Simulation summary

r2SCAN run on Ru3Sn2Ta2 (#160), 300 K finished: lattice thermal conductivity (a) = 10 W/(m K), lattice thermal conductivity (b) = 10 W/(m K), lattice thermal conductivity (c) = 10 W/(m K)
r2SCAN run on GaH2Na3O9P2 (#12) finished: strongest infrared line = 2950 cm-1, strongest infrared line's intensity = 3469 km/mol, total infrared intensity = 11848 km/mol, highest polar longitudinal frequency = 3761 cm-1
r2SCAN+SOC run on scandium selenite (Sc2(SeO3)3) (#176), electrons finished: Seebeck coefficient at 900 K (doping 1e+18 per cm³) = -681 μV/K, Seebeck coefficient at 900 K (doping 1e+19 per cm³) = -483 μV/K, Seebeck coefficient at 900 K (doping 1e+20 per cm³) = -287 μV/K, Seebeck coefficient at 900 K (doping 1e+21 per cm³) = -108 μV/K
r2SCAN+SOC run on As2Mg (#98), holes finished: highest power factor over relaxation time (300 K) = 4.9 ×10¹⁰ W/(m K² s), highest power factor over relaxation time (600 K) = 18 ×10¹⁰ W/(m K² s), highest power factor over relaxation time (900 K) = 32 ×10¹⁰ W/(m K² s)
r2SCAN+rVV10 and r2SCAN run on CuIn3Se5 (P1) finished: largest shear thickness coupling k2 = 2.2 %, largest clamped film e31f = 0.28 C/m², largest harvesting figure = 0.74 GPa
r2SCAN run on strontium peroxide (SrO2) (#62) finished: electron Frohlich coupling = 3.46, electron polaron binding = 173 meV, electron polaron mass = 2.1 m_e, hole Frohlich coupling = 4.73, hole polaron binding = 239 meV, hole polaron mass = 6.9 m_e
r2SCAN+U run on BFO (BiFeO3) (#15), 300 K finished: cubic forces at classical thermal displacements percent of harmonic = 15, four phonon percent of heat carrying phonons scattering = 19, tunnelling percent of conductivity = 31
r2SCAN+rVV10 run on Cl6HfHg3Se2 (#14) finished: mean on site force constant (Hg) = 108 N/m, mean on site force constant (Hf) = 227 N/m, mean on site force constant (Se) = 154 N/m, mean on site force constant (Cl) = 69 N/m
r2SCAN run on BiAl2S4 (P4/nnc) finished: mean on site force constant (Bi) = 94 N/m, mean on site force constant (Al) = 207 N/m, mean on site force constant (S) = 144 N/m
r2SCAN run on CuZrNS (R-3m) finished: rms displacement at 298 K (Cu, c) = 0.122 Å, rms displacement at 298 K (Cu, perpendicular to c) = 0.116 Å, rms displacement at 298 K (Zr, c) = 0.064 Å, rms displacement at 298 K (Zr, perpendicular to c) = 0.061 Å, rms displacement at 298 K (N, c) = 0.068 Å, rms displacement at 298 K (N, perpendicular to c) = 0.070 Å
r2SCAN+SOC run on AgLaSSrTe2 (#63) finished: undoped conductivity over relaxation time (a, 600 K) = 8.2e-05 ×10¹⁸ per Ω m s, undoped conductivity over relaxation time (a, 900 K) = 0.0066 ×10¹⁸ per Ω m s, undoped conductivity over relaxation time (b, 600 K) = 5.1e-05 ×10¹⁸ per Ω m s, undoped conductivity over relaxation time (b, 900 K) = 0.0040 ×10¹⁸ per Ω m s, undoped conductivity over relaxation time (c, 600 K) = 2.4e-05 ×10¹⁸ per Ω m s, undoped conductivity over relaxation time (c, 900 K) = 0.0018 ×10¹⁸ per Ω m s
r2SCAN run on GaN3Sr3 (#176) finished: rms displacement along one axis at 0 K (Sr) = 0.040 Å, rms displacement along one axis at 0 K (Ga) = 0.039 Å, rms displacement along one axis at 0 K (N) = 0.061 Å
r2SCAN+rVV10 run on ordered Mg0.5Cd0.5Se (#26) finished: energy above hull = 12 meV/atom, cohesive energy = 3.23 eV/atom, density = 4.50 g/cm³
r2SCAN run on O8PdSrV2 (#164) (remark: has imaginary modes; without LO-TO splitting) finished: highest zone-center phonon = 964 cm⁻¹
HSE06+SOC run on As4Si3 (#215) finished: undoped carriers of each sign (600 K) = 1.6e+16 per cm³, undoped carriers of each sign (900 K) = 6.1e+17 per cm³
r2SCAN run on ordered Mg2.5Zn0.5N2 (#59) finished: highest phonon frequency = 686 cm-1, highest longitudinal phonon frequency at gamma = 686 cm-1, mean phonon frequency = 368 cm-1, Debye temperature of the mean phonon frequency = 707 K, widest phonon gap = 0 cm-1, zero point energy = 68.5 meV/atom